DFT results

TlV5S8 (Cm) by DFT-r2SCAN → nearest neighbours (V–S) 2.29 Å, nearest neighbours (Tl–S) 3.23 Å
Ba6P2ON (C2/m) by r2SCAN+rVV10 → nearest neighbours (Ba–N) 2.68 Å, nearest neighbours (Ba–O) 2.70 Å, nearest neighbours (Ba–P) 3.18 Å
Ca3W3N5 (P-1) by DFT-r2SCAN → nearest neighbours (W–N) 1.84 Å, nearest neighbours (Ca–N) 2.25 Å
ZrPd2Pt5 (Fmmm) by DFT-r2SCAN → nearest neighbours (Pd–Pt) 2.79 Å, nearest neighbours (Zr–Pt) 2.81 Å
LaMg2GaN (Cmcm) by DFT-r2SCAN → nearest neighbours (Mg–N) 2.06 Å, nearest neighbours (Mg–Ga) 2.69 Å, nearest neighbours (La–N) 2.73 Å
calcium titanate (CaTiO3) (R-3c) by DFT-r2SCAN → nearest neighbours (Ti–O) 1.95 Å, nearest neighbours (Ca–O) 2.34 Å
Cs2LiRh3F12 (R-3m) by DFT-r2SCAN → nearest neighbours (Rh–F) 1.96 Å, nearest neighbours (Li–F) 2.02 Å, nearest neighbours (Cs–F) 3.05 Å
K3AcPu2O9 (C2) by r2SCAN+U → nearest neighbours (Pu–O) 1.93 Å, nearest neighbours (Ac–O) 2.37 Å, nearest neighbours (K–O) 2.81 Å
BaCuF4 (I4/mcm) by DFT-r2SCAN → nearest neighbours (Cu–F) 1.89 Å, nearest neighbours (Ba–F) 2.66 Å
La3RhPd (P-1) by DFT-r2SCAN → nearest neighbours (La–Rh) 2.72 Å, nearest neighbours (Pd–Pd) 2.89 Å
TiNi2Zn3 (Fd-3m) by DFT-r2SCAN → nearest neighbours (Ti–Ni) 2.39 Å, nearest neighbours (Ni–Zn) 2.51 Å
vacancy-ordered double perovskite thallium zirconium chloride (Fm-3m) by r2SCAN+rVV10 → nearest neighbours (Zr–Cl) 2.46 Å, nearest neighbours (Tl–Cl) 3.51 Å